Q: What does r2SCAN+U give for Na2Ce2Br7 [Imm2]?
A: The energy above the convex hull is 43 meV per atom and the crystallographic density D_x is 4.54 g/cm^3.

Task: estimate the r2SCAN+U result for Cu4CoBr6F [Cm].
Answer: local magnetic moment on Co 2.62 Bohr magnetons

Task: estimate the r²SCAN result for Fe3Ru [Pmmn].
Answer: ω_p 2.62 eV, Fermi velocity v_F (rms) 1.80 ×10⁵ m/s, ρλ 14.7 ×10⁻¹⁶ Ω m², smallest principal plasma frequency 1.82 eV, maximum plasma frequency 3.08 eV and figure of merit ρλ along the optimal transport axis 11.0 ×10⁻¹⁶ Ω m²

Task: estimate the r2SCAN+rVV10 result for Ta7Te12 [C2/m].
Answer: net magnetization 0.03 μB/atom

Q: What does r²SCAN give for BaSrHg4 [P6/mmm]?
A: The average Bader volume of Ba is 29.5 Å^3, the average Bader volume of Sr is 20.4 Å^3 and the average Bader volume of Hg is 33.4 Å^3.

Q: What does r²SCAN give for Sc3WC3 [Cmcm]?
A: The CIE L* is 69, the a* value is 3, the CIELAB yellow-blue coordinate b* is 6 and the metric chroma C*_ab is 6.

Task: estimate the r²SCAN result for Sr2Zn17 [R-3m].
Answer: n(Zn 3d) per atom summed over filled states 10 and Zn 3d-band center vs. E_F (occupied states) -7.62 eV

Task: estimate the r²SCAN result for PdZn15 [P-6m2].
Answer: real part ε_1 of the complex permittivity for 633 nm light -13 and imaginary relative permittivity (2nk) at 633 nm 46